Simulation summary

Sc4Hf3TiN8 [R-3m] was studied in DFT (r2SCAN), where its field gradient Vzz (Hf) equals 0.61 ×10²¹ V/m², its field gradient's asymmetry (Hf) equals 0.25, its quadrupole coupling size (Hf) equals 49.9 MHz, its highest NQR line (Hf) equals 10.6 MHz, its field gradient Vzz (Ti) equals -0.35 ×10²¹ V/m² and its field gradient's asymmetry (Ti) equals 0.00.

Within DFT (r2SCAN), Cu4La3As4O2 [I4/mmm] is found to have a field gradient Vzz (Cu) of -3.98 ×10²¹ V/m², a field gradient's asymmetry (Cu) of 0.47, a quadrupole coupling size (Cu) of 21.2 MHz, a highest NQR line (Cu) of 11.0 MHz, a field gradient Vzz (O) of 0.64 ×10²¹ V/m² and a field gradient's asymmetry (O) of 0.00.